Task: estimate the HSE06 hybrid DFT result for the Mg_{Ga}–Ca_{Ga} center in β-gallium(III) oxide (ground-state structure at each charge state q) (remark: the pair may not be bound; the supercell may bias an open shell's anisotropy; its two charges lie on unlike sites or axes; a charge isn't stable at this strain; not checked against measurements).
Answer: ε(0/-1) − E_VBM at +2% biaxial (001) strain 1.180 eV